Computed values

| formula | case | theory | remark | result |
|---|---|---|---|---|
| C at the coherent Σ3 (112)[11̄0] twin STGB of Mo (bcc) | interstitial occupancy, solute areal density of 2.74×10¹⁴ cm⁻² | r2SCAN + Landauer transport | this method missed its lab check on pure metals' clean boundaries; may not be converged | excess specific resistance relative to the clean boundary 0.125 fΩ m²; resistance-area product 0.779 fΩ m²; ⟨R⟩, average electron reflection probability 48.3 %; conductance per area from the Landauer formula 0.6205 ×10¹⁵ S/m² |
| S solute at the fcc Ir Σ7 (321)[1̄11] STGB | occupying Ir lattice sites, 1.21 solutes per nm² | PBEsol + spin-orbit coupling + Landauer transport | the same calculation in r2SCAN missed its lab check on pure metals' clean boundaries; may not be converged | excess specific resistance relative to the clean boundary 0.013 fΩ m²; resistance-area product 0.756 fΩ m²; ⟨R⟩, average electron reflection probability 59.1 %; conductance per area from the Landauer formula 0.7822 ×10¹⁵ S/m² |
| N at the Σ9 symmetric tilt GB in fcc Rh with boundary plane (221) and tilt axis [11̄0] | interstitial occupancy, solute areal density of 1.15×10¹⁴ cm⁻² | LAK + Landauer transport | the same calculation in r2SCAN missed its lab check on pure metals' clean boundaries; may not be converged | excess specific resistance relative to the clean boundary 0.032 fΩ m²; resistance-area product 0.429 fΩ m²; ⟨R⟩, average electron reflection probability 49.4 %; conductance per area from the Landauer formula 1.152 ×10¹⁵ S/m² |
| Mo at the (10-13)[1-210] symmetric tilt grain boundary in hcp Ru | substituting for Ru, 1.5 solute atoms per nm² | LAK + Landauer transport | the same calculation in r2SCAN missed its lab check on pure metals' clean boundaries; may not be converged | excess specific resistance relative to the clean boundary 0.033 fΩ m²; resistance-area product 0.351 fΩ m²; ⟨R⟩, average electron reflection probability 38.4 %; conductance per area from the Landauer formula 1.093 ×10¹⁵ S/m² |
| B at the Σ11 (113) symmetric tilt boundary about [11̄0] in fcc Cu | interstitial occupancy, solute areal density of 1.18×10¹⁴ cm⁻² | PBEsol + Landauer transport | the same calculation in r2SCAN missed its lab check on pure metals' clean boundaries; may not be converged | excess specific resistance relative to the clean boundary 0.0823 fΩ m²; resistance-area product 0.147 fΩ m²; ⟨R⟩, average electron reflection probability 14.4 %; conductance per area from the Landauer formula 0.9737 ×10¹⁵ S/m² |
| C54 TiSi₂ (113) twin boundary with Si substituting for Ti | 1.4 solute atoms per nm², axes named a < b < c | LAK + Landauer transport | the same calculation in r2SCAN missed its lab check on pure metals' clean boundaries; may not be converged | excess specific resistance relative to the clean boundary 0.34 fΩ m²; resistance-area product 2.00 fΩ m²; ⟨R⟩, average electron reflection probability 54.7 %; conductance per area from the Landauer formula 0.2737 ×10¹⁵ S/m² |
| Si substituting for Mo at the asymmetric 60° grain boundary (-9 3 4)/(-5 -1 20) in C11b MoSi2 | most stable configuration found, antisite areal density 1.66 nm⁻² | PBEsol + Landauer transport | the same calculation in r2SCAN missed its lab check on pure metals' clean boundaries; includes any change in the boundary's own structure; sensitive to the cell, as the crystal has few channels | excess specific resistance relative to the clean boundary 29.4 fΩ m² |
| F interstitial at the Σ5 (310)[001] symmetric tilt GB of L12 Al₃Sc | boundary loaded with 1.89 solute atoms per nm² | r2SCAN + Landauer transport | this method missed its lab check on pure metals' clean boundaries; may not be converged | excess specific resistance relative to the clean boundary 0.13 fΩ m²; resistance-area product 1.92 fΩ m²; ⟨R⟩, average electron reflection probability 52.6 %; conductance per area from the Landauer formula 0.2740 ×10¹⁵ S/m² |
| interstitial H at the Σ5 (210)[001] symmetric tilt grain boundary in CsCl-type RuAl | 0.84 solute atoms per nm² | r2SCAN + Landauer transport | this method missed its lab check on pure metals' clean boundaries; may not be converged | excess specific resistance relative to the clean boundary 0.13 fΩ m²; resistance-area product 1.94 fΩ m²; ⟨R⟩, average electron reflection probability 72.1 %; conductance per area from the Landauer formula 0.3726 ×10¹⁵ S/m² |
| P substituting for Al at the Σ5 (310)[001] symmetric tilt grain boundary in CsCl-type NiAl | 1.29 solute atoms per nm² | PBEsol + Landauer transport | the same calculation in r2SCAN missed its lab check on pure metals' clean boundaries; may not be converged | excess specific resistance relative to the clean boundary 0.129 fΩ m²; resistance-area product 0.685 fΩ m²; ⟨R⟩, average electron reflection probability 40.8 %; conductance per area from the Landauer formula 0.5957 ×10¹⁵ S/m² |
| Al replacing Rh at an asymmetric grain boundary of CsCl-type RhAl (Σ = 75, boundary planes (3 4̄ 0) and (2 1̄1 10), misorientation angle 52.2°) | most stable configuration found, antisite areal density 1.5 nm⁻² | PBEsol + Landauer transport | the same calculation in r2SCAN missed its lab check on pure metals' clean boundaries; includes any change in the boundary's own structure; a lower structure may exist | excess specific resistance relative to the clean boundary -1.25 fΩ m² |
| Cl substituting for Si at the Σ9 (221)[1-10] symmetric tilt grain boundary in fluorite CoSi2 | boundary loaded with 0.79 solute atoms per nm² | r2SCAN + Landauer transport | this method missed its lab check on pure metals' clean boundaries; may not be converged | excess specific resistance relative to the clean boundary -0.030 fΩ m²; resistance-area product 1.95 fΩ m²; ⟨R⟩, average electron reflection probability 61.3 %; conductance per area from the Landauer formula 0.3141 ×10¹⁵ S/m² |
| asymmetric (5̄ 3̄ 4)/(3̄ 2 1) grain boundary (misorientation 31°) in θ-CuAl₂ decorated with C interstitials | site no. 3 of 95 in order of increasing energy from a machine-learning potential, 0.91 solutes per nm² | LAK + Landauer transport | the same calculation in r2SCAN missed its lab check on pure metals' clean boundaries | excess specific resistance relative to the clean boundary 0.069 fΩ m²; resistance-area product 1.10 fΩ m²; average reflection probability R for electrons incident from the (5̄ 3̄ 4) grain 51.4 %; average reflection probability R for electrons incident from the (3̄ 2 1) grain 49.9 %; conductance per area from the Landauer formula 0.4588 ×10¹⁵ S/m² |
| Cl replacing Ni at a (110) twin boundary in NiSi (MnP-type) | boundary loaded with 2.94 solute atoms per nm² | r2SCAN + Landauer transport | this method missed its lab check on pure metals' clean boundaries; the solute changed the boundary's structure | excess specific resistance relative to the clean boundary 0.79 fΩ m²; resistance-area product 1.96 fΩ m²; ⟨R⟩, average electron reflection probability 54.2 %; conductance per area from the Landauer formula 0.2768 ×10¹⁵ S/m² |
| O at the [11̄0]-tilt Σ3 (111) symmetric grain boundary in bcc W | interstitial occupancy, solute areal density of 2.87×10¹⁴ cm⁻² | PBEsol + Landauer transport | the same calculation in r2SCAN missed its lab check on pure metals' clean boundaries; the functionals differ widely on the added resistance; may not be converged | excess specific resistance relative to the clean boundary -0.23 fΩ m²; resistance-area product 1.18 fΩ m²; ⟨R⟩, average electron reflection probability 52.2 %; conductance per area from the Landauer formula 0.4439 ×10¹⁵ S/m² |